Calculated properties

Formula	Symmetry	Functional	Result
Ag2GaSnSe4	I-4	r²SCAN+rVV10	resistivity times mean free path along worst axis 78.8 ×10⁻¹⁶ Ω m²; spin polarisation of current -19 %
Zr3CBi	No. 63	r²SCAN	formation energy -0.71 eV/atom